Simulation summary

1. the reaction Ti(CH3CH(CH2)O)* → Ti* + CH3CH(CH2)O* on Si/Ti-terminated C54-TiSi2(131) (axes a < b < c): rev-vdW-DF2 Ti-O bond length in the transition state (breaking bond) 3.06 Å, rigid-slab imaginary frequency at the first-order saddle point, given as a positive number 23 cm^-1, Q_ads^TS (Bader, net) -0.21 e, ΔZPE‡ (forward) 0.02 eV